BaTlCsCl4 (I4/mmm) | hybrid DFT (HSE06) | calculated VBM–CBM gap 4.2 eV
GaBaGe (P63/mmc) | DFT (r2SCAN) | ρ 5.56 g/cm^3 | E_hull (compound itself excluded from the hull) -21 meV per atom | cohesive energy per atom 3.57 eV atom⁻¹ | Fermi-level density of states 0.45 per eV per atom
Ti3Mg16Si5O32 (Pm) | DD-r²SCANH | calculated VBM–CBM gap 8.4 eV
HfNaI5 (P-1) | DFT (r2SCAN) | ρ 4.72 g/cm^3 | E_hull (compound itself excluded from the hull) 8 meV per atom | cohesive energy per atom 3.13 eV atom⁻¹